formula & symmetry & method & calculated energy band gap [eV] \\
\hline
cubic Zn$_{26}$SnO$_{27}$ & F-43m & DD-RSH-CAM with spin-orbit coupling & 1.5 \\